First-principles data

- Al8P7As [Cm]: PET-OMAD-S (machine-learned potential) θD from elastic constants 458.4 K